First-principles data

Crystal & Space group & Case & Theory & Remark & Result \\
\hline
monoclinic Ga5AlN3P3 & Cm & neutral V_{Ga} (next to 3 N and 1 P), 36-atom host supercell & DFT (PBEsol) & - & N(E) within ~0.4 eV of EF 0.229 states/eV per atom \\
rhombohedral InCoF6 & R-3 & neutral In_{i}, 32-atom host supercell & LDA+U & doubtful: the cells may differ in a second way, such as a distortion that only some of them made, so their differences needn't come from the stated change & N(E) within ~0.4 eV of EF 0.128 states/eV per atom \\
hexagonal Fe3Sn & P63/mmc & Co_{Fe}, on 1 of 18 sublattice sites & DFT (PBEsol) & - & N(E) within ~0.4 eV of EF 0.829 states/eV per atom; DOS spin polarization near EF -32.26 %; total spin moment per cell 38.59 μ_B; largest single-site spin moment (m_max) 2.257 μ_B \\
trigonal RuRh2Co2 & P3m1 & Fe_{Co} (next to 12 Co), x_Fe = 25% & PBEsol+SOC & - & N(E) within ~0.4 eV of EF 1.357 states/eV per atom; total spin moment per cell 7.509 μ_B; largest single-site spin moment (m_max) 2.561 μ_B; magnitude of the largest atomic orbital magnetic moment 0.099 μ_B \\
tetragonal Pd8Au & I4/mmm & neutral V_{Pd} (next to 2 Au and 10 Pd), 27-atom host supercell & HSE06 hybrid DFT & - & N(E) within ~0.4 eV of EF 1.140 states/eV per atom \\
trigonal Au3Cu5Sn8 & P-3m1 & neutral H_{i}, 48-atom host supercell & HSE06 hybrid DFT & - & N(E) within ~0.4 eV of EF 0.281 states/eV per atom \\
monoclinic NiGeP3 & Cc & - & r²SCAN+rVV10 & - & N(E) within ~0.4 eV of EF 0.296 states/eV per atom \\
tetragonal Zr4InGe & P4/mcc & Cd_{In}, x_Cd = 12.5% & MS-PBEl & doubtful & N(E) within ~0.4 eV of EF 0.854 states/eV per atom \\